First-principles data

crystal  system  method  remark  chemisorption or physisorption energy (negative if bound) [eV]  shift in adsorption energy vs. the clean surface (positive if weaker) [eV]
Ru(cod)(CO)3 adsorbed on Ru(0001) precovered with 10.1 H per nm²  1.59 nm² cell, cod: 1,5-cyclooctadiene  rev-vdW-DF2  this method missed its lab check on clean surfaces; a bond is so stretched that an adsorbate may be little more than its pieces; a ligand is bound by another atom than usual; the search may have missed a lower arrangement of the layer  -3.45  0.66